Computed values

With r²SCAN, we obtain for W33C46 in P321 a net moment of 0.00 μB per atom.
With r²SCAN, we obtain for BaIrSb2 in Cmcm, No. 63 a shear modulus of 33 GPa and a Young's modulus of 85 GPa.
With r²SCAN, we obtain for Pb2Zr11N10 in P-3m1, No. 164 an energy of formation of -1.69 eV per atom.
With r2SCAN+rVV10, we obtain for Sn3Sb2SeI4 in R3m, No. 160 a net moment of 0.00 μB per atom.
With HSE, we obtain for M'-TmTaO4 (remark: 4f moments left out) a net moment of 0.00 μB per atom.
Calculations on MgHf6N3S6 in P-31m with OFR2 yield a net moment of 0.00 μB per atom.
Calculations on Rh2As in Fm-3m with r²SCAN yield a bulk modulus of 212 GPa.
Calculations on YCu8 in R-3m, No. 166 with r²SCAN yield a bulk modulus of 132 GPa.